Computed values

Crystal & Space group & System & Method & Remark & Result \\
\hline
4H-SiC & P63mc & Mn on Si's site, 4H polytype, charge -2, spin 5/2, on the hexagonal site of Si, about C3v symmetry, nucleus: Mn with 4 C at 2.06 to 2.07 Å, part of the defect and with the most spin & DFT-HSE06 & transition-metal guests' couplings missed their lab check; the orbital term is left out, and may be large & ⁵⁵Mn isotropic hyperfine coupling constant -76.4 MHz; ⁵⁵Mn dipolar HFC constant (A∥ − A$_{iso}$)/2 -0.37 MHz \\
(001)-oriented ferroelectric KNbO$_3$ film (P4mm) sandwiched between short-circuited nickel-terminated NiAl(001) electrodes & - & single-domain NbO$_2$-terminated slab, 17 cation layers thick, CsCl-type NiAl constrained to the slab's in-plane lattice, abrupt contacts & RPBE on r2SCAN+rVV10 geometries & not checked against measurements; sensitive to the k-mesh; carriers spilled into the film in r2SCAN+rVV10, so barriers and fields reflect a pinned band edge, not the interface & normal component of the electric field within the film (negative if directed against the polarisation) -1.1 MV/cm \\
zincblende Si$_{0.5}$Ge$_{0.5}$ & - & C in an interstitial position, an ordered alloy, charge -1, Cs symmetry, local vibrational mode: the highest of 3 & PBEsol at r2SCAN's lattice & - & harmonic frequency calculated in the 64-atom host supercell with one k-point 1021 cm⁻¹ \\
gas-phase dissociative ionization e⁻ + AlMeBr2 → AlBr2⁺ + CH3 + 2 e⁻ & - & - & ωB97M-V//ωB97X-D3(BJ) & not checked against measurements & thermodynamic threshold energy at 0 K 11.07 eV \\